Computed values

Compound & Space group & Case & Method & Remark & Result \\
\hline
adsorbate-free wurtzite-structure ZnO(10-10) & - & ordered monolayer of the carboxylic acid C12H24O2 (R-COOH → RCOO* + H*, R = undecyl, H* on a surface anion), 4.47 × 10¹⁴ molecules/cm², 3 per cell & BEEF-vdW on rev-vdW-DF2 geometries & this kind of calculation missed its lab check; such changes were mostly too negative & work function shift ΔΦ on coating (vacuum-level step, excluding band bending) -0.44 eV \\
rutile TiO2 & P42/mnm & Pt-for-Ti substitution, charge 0, atom: Ti with 6 O at 1.93 to 1.98 Å, 3.6 Å from the defect & r²SCAN & - & ground-state Bader charge of Ti 2.33 e; change in Ti Bader charge relative to the perfect crystal -0.01 e \\
β-phase Si3N4 (0001) surface with areal densities of 6.0 NH2/nm² and 6.0 NH/nm² & - & band of the rock of NH2 bonded to Hf (one mode per cell) at the reacting site before the step N-H* + N-Hf(NH2)3* → (N)2Hf(NH2)2* + NH3 (earlier: HfCl4 binds at N-H and loses Cl as HCl, then NH3 replaces the grafted group's Cl with NH2, releasing HCl (three times)), 1.5 nm² surface cell & r²SCAN+rVV10 & not checked against measurements; less sure, as it couples to atoms that were held & IR band intensity per simulation cell (electric field along the surface normal) 11 km/mol \\
bare TiN(100) & - & ordered monolayer of the carboxylic acid C12H24O3 (R-COOH → RCOO* + ½ H2, R = 11-hydroxyundecyl), 3.2 molecules per nm², 2 per cell & optB88-vdW on rev-vdW-DF2 geometries & not checked against measurements; noisy by about 0.05 eV & substrate work function before coating 3.19 eV \\
Cu & Fm-3m & V-O pair (V on Cu's site and interstitial O), 108-site supercell, 1.76 Å apart, sharing 3 host neighbours, O beside 3 Cu & PBEsol on rescaled r²SCAN geometries & not checked against measurements & binding energy of the complex (positive if association is favoured) 0.868 eV \\
W & Im-3m & La migration by the vacancy mechanism, on W's site, paired with a vacancy of W & PBEsol on r²SCAN geometries & not checked against measurements; may not be converged with the cell's size & solute–vacancy binding enthalpy at 0 K (positive when the pair is bound) 1.40 eV \\
sphalerite ZnTe & - & Mn at an interstitial site & DD-RSH-CAM & - & nearest-neighbour Mn–Zn distance, charge state +2 2.84 Å \\
vacancy-compensated Lu-doped Pca2₁ Hf0.5Zr0.5O2, Lu on 6.25% of cation sites and vacancies on 1.56% of O sites & - & (111) layer under equibiaxial strain of 0%, one Hf15Zr15Lu2O63 special quasi-random cell, domain-wall-free polarization reversal through the tetragonal phase & LDA & not checked against measurements; probably an upper bound & polarization reversal barrier 42.6 meV per formula unit \\